formula	case	method	remark	IE_ad (cation made up of loosely associated fragments) [eV]
gaseous SnCl4(PH3)	name: tetrachloro(phosphine)tin	ωB97M-V//ωB97X-D3(BJ)	not checked against measurements; DFT may falsely share the charge between the ion's pieces	9.22